Simulation summary

According to r²SCAN ΔSCF on r²SCAN+rVV10 geometries, a surface Ru atom (bonded to H and 9 Ru; level with the adsorbate-free surface's top heavy atom) beside the adsorbed product of the step SiMe3(NMe2) → SiMe3* + NMe2* on clean (0001) surface of ruthenium (coverage 0.99 × 10¹⁴ cm⁻²) (remark: its lab check passed, but had no case like this; the product may have lower forms) has a core-level Ru 3d5/2 binding energy (from the Fermi level, calibrated to one measured line) of 279.66 eV, a core-level Ru 3d5/2 binding-energy shift (relative to the substrate's own line) of -0.34 eV, an initial-state part of the Ru 3d5/2 shift (relative to the substrate's own line) of -0.29 eV and a final-state (screening) part of the Ru 3d5/2 shift (relative to the substrate's own line) of -0.05 eV.